Simulation summary

formula, symmetry, case, functional, result, observed
Cl11 Ge4 Li3, C2, "gap: HSE06, wavelength: 589, thickness: 500", "r2SCAN+D4 with independent particles and HSE06's gap, at long wavelengths", zero-frequency IPA refractive index n(0) 2.00; static birefringence Δn (IPA) 0.246, -
Mg4 N1 O4 Sc1, I4/m, -, r2SCAN meta-GGA, magnetization M 0.00 Bohr magnetons per atom, -
barite-type PbSO4, -, -, HSE06 hybrid DFT, formation enthalpy -1.48 eV atom⁻¹, "formation enthalpy -219.9 kcal/mol (BaSO4 type, 298 K)"
Be1 Sc2 Zn3, R-3m, -, r2SCAN meta-GGA, theoretical density 5.23 g cm⁻³; energy relative to the most stable decomposition products 64 meV/atom; cohesion energy 3.01 eV atom⁻¹; density of states at the Fermi level 0.65 per eV per atom, -
In1 Rh1 Ru1 Ti1, R-3m, -, r2SCAN meta-GGA, energy relative to the most stable decomposition products 15 meV/atom; density of states at the Fermi level 0.13 per eV per atom, -
Y2C electride, -, -, r2SCAN+rVV10, "ω_p (maximum over directions) 2.80 eV; mean plasma frequency ω_p,∥ parallel to the layers 2.80 eV", -
KAuBr2, I4/mcm, -, "r2SCAN+rVV10 with independent particles and HSE06's gap, at 589 nm", birefringence Δn at 589 nm for a photon energy below the direct gap 0.328; real part of the refractive index at 589 nm (provided the direct gap exceeds the photon energy) 2.06, -
B5 C1 Mg3, P-62m, -, r2SCAN meta-GGA, cell volume per atom 9.1 Å3/atom, -